{"formula": "a-InGaO (In:Ga = 1:5)", "case": "In atom (bonded to 6 O; 3.18 Å from the defect) at interstitial H (charge -1; as H on metal; nearest metals Ga at 1.6 Å, Ga at 2.3 Å, Ga at 2.4 Å, Ga at 2.9 Å and In at 3.2 Å)", "xc": "LAK on r2SCAN geometries", "remark": "such values missed their lab check, which had only other elements; a learned potential made the glass; usually not the lowest form at this charge", "nuclear quadrupole interaction constant C_Q(¹¹⁵In) [MHz]": 224}
{"formula": "adsorbate-free rutile-type TiO₂(110)", "case": "ordered monolayer of the phosphonic acid C18H39O3P (R-PO(OH)2 → RPO3H* + H*, R = octadecyl, H* on a surface anion)", "xc": "r2SCAN+rVV10 on rev-vdW-DF2 geometries", "remark": "not checked against measurements; sensitive to the slab's thickness; a small difference, which magnifies errors; at one density or more, not every molecule is bonded to the surface; at one density or more, protons moved, so the layer isn't quite the equation's product", "differential reaction energy per molecule from 3.49 to 5.23 molecules/nm² (negative = favorable) [eV]": -2.3}